Calculated properties

Within PBEsol on HSE06 geometries, In on Hf's site next to a vacancy of O in monoclinic HfO2 (space group P21/c) (charge +2, spin 1/2, on the O site with 3 Hf at a mean 2.08 Å, about C1 symmetry, nucleus: Hf with 7 O at 2.04 to 2.26 Å, 4.56 Å from the atom with the most spin) (remark: the isotropic part lacks core polarization) is found to have an isotropic ¹⁷⁷Hf hyperfine coupling a of 0.78 MHz and an axial ¹⁷⁷Hf hyperfine coupling b (A∥ = a + 2b) of 1.54 MHz.